Simulation summary

We ran r2SCAN ΔSCF on r2SCAN+rVV10 geometries on a surface Mo atom (bonded to H and 10 Mo, and to C and Pt of the adsorbate; 0.1 Å above the adsorbate-free surface's top heavy atom; one of 2 alike) beside intact adsorbed Pt(MeCp)Me3 on pristine Mo(110) (surface concentration Γ = 0.89 nm⁻²) (remark: its lab check passed, but had no case like this; partly dissociated, with a bond stretched by over 18%) and found that its Mo 3d5/2 binding energy (referenced to the Fermi level, calibrated to one measured line) is 227.88 eV, its binding energy offset of the molybdenum 3d5/2 photoemission peak from the substrate's own peak is -0.02 eV, its initial-state Mo 3d5/2 chemical shift referenced to the substrate signal is 0.10 eV and its relaxation contribution to the Mo 3d5/2 chemical shift with respect to the substrate peak is -0.12 eV.